the gas-phase reaction e + SiOI2 → SiI2 + O⁺ + 2e was studied in CCSD(T)//ωB97X-D3(BJ) (remark: not checked against measurements), where its reaction threshold energy from thermochemistry at 0 K equals 19.00 eV.